Simulation summary

Q: What does WC give for Sc2Te3 in R-3, rhombohedral?
A: The formation energy per atom is -1.26 eV atom⁻¹.